Task: estimate the DFT-r2SCAN result for Cu8Zn (I4/mmm).
Answer: L* (CIELAB colour) 86, CIELAB a* (+ red, − green) 4, CIELAB b* 9 and chroma C* 10

Q: What does r2SCAN+U give for Ba2Ni(BO3)2 (R-3m)?
A: The density of states effective mass for electrons is 4.2 m_0, the effective conduction band density of states (300 K) is 2.2e+20 per cm³, the energy offset of the next same-spin conduction band is 0.19 eV, the hole mass is 1.9 m_0, the mdh* is 2.2 m_0 and the Nv at 300 K is 8e+19 per cm³.

Task: estimate the r2SCAN+rVV10 result for Ba2LaPaS6 (P2_1/c).
Answer: magnitude of CQ(La) 8.91 MHz, highest nuclear quadrupole resonance frequency of lanthanum 1.75 MHz, Vzz at the Pa nucleus -3.54 ×10²¹ V/m² and EFG asymmetry parameter η at the Pa site 0.98

Task: estimate the DFT-r2SCAN result for KTaB2O6 (Pmn21).
Answer: bandgap pressure coefficient αP 41.3 meV/GPa, computed bandgap volume deformation potential αV -2.02 eV, computed rate of change of the minimum vertical gap with the natural logarithm of volume -2.33 eV and incompressibility K 49.0 GPa

Task: estimate the DFT-r2SCAN result for MoCrB2 (I4_1md).
Answer: molybdenum 4d density of states at the Fermi energy per eV per molybdenum atom 0.57, chromium 3d density of states at the Fermi energy per eV per chromium atom 1.12 and boron 2p density of states at the Fermi energy per eV per boron atom 0.092

Q: What does r2SCAN+rVV10 give for Ba2AgO2Cl (R-3m)?
A: The energy offset between the first and second valence bands is 0.02 eV.

Task: estimate the r2SCAN+rVV10 result for Rb8O3I2 (C2/m).
Answer: average net Bader charge per Rb atom 0.77 e, average net Bader charge per O atom -1.49 e and average net Bader charge per I atom -0.84 e

Q: What does DFT-r2SCAN give for Sc6Ni5Ag (Cmmm)?
A: The unscreened Drude plasma frequency ħω_p is 5.72 eV, the minimum principal-axis bare plasma energy ħω_p,min is 5.67 eV, the lowest plasmon energy ħω_pl is 12.92 eV, the plasmonic quality factor −ε1/ε2 at 633 nm is 0.05, the solar energy absorption of an opaque layer is 41 % and the daylight transmittance of a 10 nm film is 47 %.

Q: What does DFT-r2SCAN give for Au2PdSn (P4/mmm)?
A: The ρλ along the worst axis is 10.0 ×10⁻¹⁶ Ω m².

Q: What does DFT-r2SCAN give for CsAg(NO3)2 (C2/m)?
A: The K/μ is 3.34, the longitudinal sound velocity is 2.82 km s⁻¹, the shear sound velocity is 1.30 km s⁻¹, the average speed of sound is 1.47 km s⁻¹, the Debye temperature TD is 175 K and the minimum lattice thermal conductivity κ_min is 0.48 W/m-K.

Task: estimate the DFT-r2SCAN result for SrCuIn (C2/m).
Answer: Bader volume averaged over Sr sites 21.5 Å³, Bader volume averaged over Cu sites 22.1 Å³ and Bader volume averaged over In sites 34.5 Å³

Task: estimate the DFT-r2SCAN result for Sr2Au3Al5 (Ibam).
Answer: imaginary dielectric function ε2 (interband only) at 3 eV 9.1 and imaginary dielectric function ε2 (interband only) at 5 eV 5.2